According to HSE06, the (010) YNbN2O surface (Pmc21, no. 26) (6.2 Å slab) has a valence band maximum below the vacuum level of 5.88 eV. At the HISS level, the (110) AgAt surface (F-43m, no. 216) (14.1 Å slab) (remark: doubtful: the cells may differ in a second way, such as a distortion that only some of them made, so their differences needn't come from the stated change) shows a valence band maximum below the vacuum level of 6.50 eV. According to HSE06, the (10-10) Cd3SSeTe surface (P63mc, no. 186) (7.5 Å slab) has a valence band maximum below the vacuum level of 5.73 eV. According to r²SCAN, the (11-20) LaLuO3 surface (P63/mmc, no. 194) (5.7 Å slab) has a valence band maximum below the vacuum level of 4.29 eV. According to HISS+SOC, the (110) surface of Ba4GeBr4 (C2/m) (13.5 Å film) has a valence band maximum below the vacuum level of 2.96 eV. At the r²SCAN level, the (11-20) ordered In0.4Ga0.6As0.2Sb0.8 surface (R3m, no. 160) (8.8 Å slab) shows a valence band maximum below the vacuum level of 4.85 eV. According to MS0, the (100) Be3ZnO4 surface (I-42m, no. 121) (10.0 Å slab) has a valence band maximum below the vacuum level of 6.87 eV. According to HSE06, the (11-20) EuAuAs surface (P63/mmc, no. 194) (8.8 Å slab) has a valence band maximum below the vacuum level of 3.66 eV. At the r²SCAN+D4 level, the (001) Fr5HF4 surface (I4/m, no. 87) (6.1 Å slab) shows a valence band maximum below the vacuum level of 3.31 eV. According to HSE06, the (001) La2GaN3 surface (C2/c, no. 15) (5.9 Å slab) has a valence band maximum below the vacuum level of 4.27 eV. At the mBEEF level, the (100) surface of CdHg2ZnS4 (I-42m) (14.3 Å film) shows a valence band maximum below the vacuum level of 6.73 eV. According to HSE06, the (100) surface of CdHg4S2Se3 (I-4m2) (6.4 Å film) has a valence band maximum below the vacuum level of 5.80 eV.